Simulation summary

Cr2Te2S (space group Pbcn), (101) surface; r²SCAN+rVV10; surface energy: 0.73 J/m²